one-shot HSE06 on r2SCAN+rVV10 orbitals and geometries gives an unsupported (110) nanosheet comprising 8 cationic layers of m-ZrO2 (P21/c) (with 2 adsorbed H2O per face in a 39 Å² surface unit cell) (remark: not checked against measurements; sensitive to the arrangement of H; the k-mesh can miss a band edge) an ionisation energy (mean of both faces) of 6.64 eV, an electron affinity (mean of both faces) of 1.17 eV and a calculated band gap (counting any surface states) of 5.47 eV.

HSE06 on r2SCAN+rVV10 geometries gives an unsupported (100) nanosheet comprising 6 cationic layers of orthorhombic Pca21-Hf0.5Zr0.5O2 (polar axis c, Hf and Zr in alternate planes, with 1 × (3 O replaced by 2 N) on each face per 26 Å² cell) (remark: this method missed its lab check; the k-mesh can miss a band edge) an ionisation energy (from the bulk band edge, polarization's positive face) of 8.65 eV and an ionisation energy (from the bulk band edge, polarization's negative face) of 8.92 eV.